[r2SCAN] InAcSr (space group P6₃/mmc): formation energy from the elements = -0.46 eV atom⁻¹
[r2SCAN] La₂Sr₂O₅ (001) surface (space group Cmcm): surface energy σ = 0.82 J/m2
[r2SCAN+rVV10] ZnAs₂ (110) surface (space group I4₁22): surface energy σ = 0.67 J/m2
[r2SCAN] AlMn₈Hf₃ (space group P3m1), Cu in dilute solid solution: enthalpy of dissolution per Cu atom = -0.09 eV, enthalpy of dissolution per Cu atom at saturation = 0.20 eV, Cu-induced volume change per dopant atom = 0.6 Å³, heat of solution at saturation minus that from the element = 0.28 eV
[r2SCAN] AlZn₂Sr₂ (011) surface (space group Immm): surface energy σ = 0.57 J/m2
[r2SCAN] Al₂SbP (space group I4̄2d): D_calc = 3.49 g/cm3, energy relative to competing phases = 39 meV/atom, cohesive energy (E_coh) = 3.75 eV atom⁻¹
[r2SCAN] AlB2-type CrB₂ (101̄1) surface, non-spin-polarized: work function = 5.10 eV; vs experimental value: CrB2 (P6/mmm): work function = 3.36 eV
[r2SCAN] BaMn2O3 (space group Immm): D_calc = 5.85 g/cm3, energy relative to competing phases = 18 meV/atom, cohesive energy (E_coh) = 5.08 eV atom⁻¹
[r2SCAN] Ti3SnO8 (space group P2): depth of the in-gap state of the self-trapped hole = 1.72 eV, EST(h⁺) = 0.57 eV
[G0W0 from r2SCAN, before the exciton] BaSi6ON8 (space group Imm2): calculated Eg (G0W0, no excitonic correction) = 6.43 eV
[r2SCAN+U] Co2(PO4)F (space group Cc): formation energy from the elements = -2.12 eV atom⁻¹
[HSE06+D3] CdIn2SiSb4 (space group I-42m): calculated band gap = 0.93 eV